DFT results

rev-vdW-DF2 run on HiPr-amd adsorbed on Cu(111), HiPr-amd: N,N'-diisopropylacetamidine (remark: this method missed its lab check) finished: adsorption energy (negative values indicate binding) = -1.07 eV, formation energy w.r.t. CH4(g) + NH3(g) + H2(g) = 5.62 eV
one-shot HSE06 on r²SCAN+rVV10 orbitals and geometries run on a free-standing (011) film of 8 cation layers cut from polar orthorhombic (Pca21) ZrO2, polar axis c, with 2 × (F⁻ added on the positive face and O replaced by F on the negative face) per 38 Å² cell (remark: not checked against measurements) finished: bulk energy of the parent phase with respect to monoclinic P21/c bulk = 62.4 meV per cation
r2SCAN meta-GGA run on ZnGaInO4 [P2/m, #10], Si–vacancy defect pair (Si_Ga–V_O), Ga and Zn ordered in rows, charge +1, on the O site with 2 Ga at 1.88 to 2.15 Å and 2 Zn at 1.97 Å (remark: such values missed their lab check) finished: mean O 1s BE shift vs. defect-free bulk in the initial-state approximation (2 atoms 3.4 Å from the defect centre, higher-valued of 2 groups at this distance) = 0.48 eV, initial-state contribution to the O 1s XPS binding-energy shift from the pristine crystal, averaged over 3 atoms 4.1 Å from the defect centre = 0.23 eV
HISS run on V_O+H complex in a-InZnO with In:Zn = 1:1, Fermi level at the conduction band minimum, against ½O2 and ½H2 (remark: a learned potential made the glass; not checked against measurements; some of its traps are shallow in r2SCAN, and may ionise in a larger cell) finished: site-to-site variation (standard deviation) of ΔHf for the defect with charge -1 = 0.82 eV
HISS run on interstitial H near the SiO2/4H-SiC interfaces on both polar faces, 1.5 Å into the amorphous SiO2 from interface 2, the C face, (000-1), of 4H-SiC against SiO2, bonded to 2 O at charge +1, bonded to 1 O at charge -1, Fermi level at the VBM of 4H-SiC, against H2 molecules (remark: one site in one model; not checked against measurements) finished: defect formation energy in charge state +1 = -1.34 eV
r²SCAN on r²SCAN+rVV10 geometries run on clean RuAl(110), C atom (bonded to H and 2 C, and to Ru of the surface; one of 4 alike) of intact adsorbed HfCp(NMe2)3, coverage 1.00 per nm² (remark: partly dissociated, with a bond stretched by over 18%; at best metastable, as a reacted form is lower) finished: ground-state Bader charge of C = -0.13 e, atoms-in-molecules (AIM) charge on C with the core vacancy present and its charge counted = -1.14 e, adsorbate Bader electron gain in the core-hole state (overstates charge transfer) = 0.88, difference between the highest and lowest initial-state C 1s shifts of like atoms = 0.15 eV
RPBE//rev-vdW-DF2 run on the reaction Ru(CH3C(CH)CHC(CH2)CH3)* → Ru* + CH3C(CH)CHC(CH2)CH3* on Ru(10-15) (remark: this method puts whole depositions too far uphill) finished: ΔEr (each adsorbed species calculated separately) = 0.78 eV
r²SCAN + Kubo-Greenwood on PBEsol geometries run on TaC [Fm-3m, #225], random substitution of carbon by hydrogen, 2.9 per 100 lattice sites, or 6% of the C sites, atoms at rest, averaged over directions (remark: not checked against measurements) finished: ρ_res = 32.9 μΩ cm, residual electrical resistivity normalized by defect concentration = 11 μΩ cm per % of sites